First-principles data

Task: estimate the DFT (r2SCAN) result for Cr2FeB2 (space group Immm).
Answer: plasma frequency 2.90 eV, rms electron group velocity at EF 2.69 ×10⁵ m/s, electrical resistivity times electron MFP 16.6 ×10⁻¹⁶ Ω m², ħω_p,min 2.59 eV, highest plasma frequency ωp in any direction 3.12 eV and resistivity × MFP along the best axis 13.1 ×10⁻¹⁶ Ω m²

Q: What does r2SCAN shifted to the HSE06 gap give for KLuBeS3 (space group Cmcm)?
A: The RI at 589 nm (along a) is 2.24, the refractive index at 589 nm for light polarized along b is 2.11 and the n (E ∥ c, λ = 589 nm) is 2.23.